First-principles data

β-Si3N4 in P63/m, P on Si's site, charge -2, spin 1/2, about C1 symmetry, nucleus: N with 3 Si at 1.72 to 1.75 Å, 3.04 Å from the atom with the most spin by r2SCAN on HSE06 geometries (remark: this charge is never the stable one) => ¹⁴N nuclear quadrupole coupling constant -2.45 MHz, site spin magnetisation (Voronoi-cell integration) 0.043 electrons